Computed values

According to Boltzmann equation in r2SCAN, B3 La2 Lu1 O9 in P21/c (temperature: 300) has a mean phonon Γ/ω (r2SCAN, 300 K) of 2.4 % and an off-diagonal share of the lattice thermal conductivity at 300 K from r2SCAN Boltzmann transport of 22.22 %.
At the Boltzmann equation in r2SCAN level, Ag2 Mo9 Se11 Tl2 in C2/c (temperature: 300) shows a mean phonon Γ/ω (r2SCAN, 300 K) of 5.2 % and a wave-like tunneling fraction of the lattice thermal conductivity at 300 K calculated with r2SCAN of 57 %.
According to Boltzmann equation in r2SCAN, rubidium hydride in P63/mmc (temperature: 300) has a mean phonon Γ/ω (r2SCAN, 300 K) of 11.0 %.
According to Boltzmann equation in r2SCAN, Au1 B2 Be4 Cu9 S20 Si4 in I-4 (temperature: 300) has a mean phonon Γ/ω (r2SCAN, 300 K) of 3.1 % and an off-diagonal share of the lattice thermal conductivity at 300 K from r2SCAN Boltzmann transport of 33.10 %.
At the Boltzmann equation in r2SCAN level, Sr2Pb3Si3O11 in P-6 (temperature: 300) shows a mean phonon Γ/ω (r2SCAN, 300 K) of 10.0 %.
At the Boltzmann equation in r2SCAN level, Mo1 N3 Pr1 in I41 (temperature: 300) shows a mean phonon Γ/ω (r2SCAN, 300 K) of 2.8 % and an off-diagonal share of the lattice thermal conductivity at 300 K from r2SCAN Boltzmann transport of 45.76 %.
According to Boltzmann equation in r2SCAN, LiVS2 in P63/mmc (temperature: 300) has a mean phonon Γ/ω (r2SCAN, 300 K) of 1.3 % and an off-diagonal share of the lattice thermal conductivity at 300 K from r2SCAN Boltzmann transport of 1.94 %.
According to Boltzmann equation in r2SCAN, Ca5Fe2N4 in P4/ncc (temperature: 300) has a mean phonon Γ/ω (r2SCAN, 300 K) of 2.5 % and a wave-like tunneling fraction of the lattice thermal conductivity at 300 K calculated with r2SCAN of 14 %.